Computed values

Calculations on the recoil ejection of SiH2 from the surface of Si(100)-(2×1), with one H on each dimer atom, then modified (added HCl: 1.7 per nm²) (kick along the outward normal to the group SiH2 as a whole, which has 2 Si-Si bonds to the surface and whose Si lies 1.82 Å below the highest atom, 1.18 nm² cell at 0 K) with RPBE on r2SCAN geometries (remark: the same calculation in r2SCAN missed its lab check on differences between elements' cohesive energies) yield a frozen-atom removal energy (to take neutral SiH2 far away with every atom frozen) of 4.39 eV.
With r2SCAN+rVV10 on r2SCAN geometries, we obtain for the recoil ejection of O(CH3) from the surface of α-cristobalite SiO2(101) with 4.9 OCH3 per nm² (entire O(CH3) fragment knocked perpendicularly away from the surface, initially held by 1 O–Si bond with its O atom 1.83 Å lower than the highest atom, lateral cell area 1.63 nm², 0 K) (remark: not checked against measurements) a frozen-atom removal energy (to take neutral O(CH3) far away with every atom frozen) of 5.58 eV.